First-principles data

We ran TM on Be4TeO3 [Amm2] (remark: doubtful: the cell and its end members may not have kept one structure) and found that its enthalpy of mixing ΔH$_{mix}$ from the P42/mnm end members BeO and BeTe is 596.6 meV/atom.